Computed values

Formula; System; Method; Remark; log10 of the number of barrier crossings per second per free site from the gas at 1 Torr and 100 °C; log10 of the number of barrier crossings per second per free site from the gas at 1 Torr and 200 °C; log10 of the number of barrier crossings per second per free site from the gas at 1 Torr and 300 °C; log10 of the number of barrier crossings per second per free site from the gas at 1 Torr and 400 °C
bare α-quartz SiO2(0001), closed by siloxane bridges; reaction H2 → H* + H* (dissociative adsorption), 1.44 nm² cell; transition-state theory on HSE06-D3(BJ)//r2SCAN+rVV10 with a ωB97M-V cluster correction; "r2SCAN+rVV10 missed its lab check on barriers; another bond may react more easily; may be largely strain"; -41.0; -31.5; -25.3; -20.9